Crystal  Case  Theory  Remark  Base-10 logarithm of the forward reaction rate (s⁻¹ per vacant site) for the gaseous reactant at 1 Torr and 100 °C  Base-10 logarithm of the forward reaction rate (s⁻¹ per vacant site) for the gaseous reactant at 1 Torr and 200 °C  Base-10 logarithm of the forward reaction rate (s⁻¹ per vacant site) for the gaseous reactant at 1 Torr and 300 °C  Base-10 logarithm of the forward reaction rate (s⁻¹ per vacant site) for the gaseous reactant at 1 Torr and 400 °C  log10 surface reaction rate constant (s⁻¹, from the adsorbed state, 100 °C)  log10 surface reaction rate constant (s⁻¹, from the adsorbed state, 200 °C)
α-cristobalite SiO2(101) with 4.9 single silanols per nm²  reaction O-GeCl3* + NH3 → O-GeCl2(NH2)* + HCl (co-reactant's ligand exchange; following O-H* + GeCl4 → O-GeCl3* + HCl; the grafted Ge is bonded to one O of the surface), 1.63 nm² cell  transition-state theory on RPBE//r²SCAN+rVV10  r2SCAN+rVV10 missed its lab check on barriers  -3.2  -2.3  -1.7  -1.3  5.8  7.2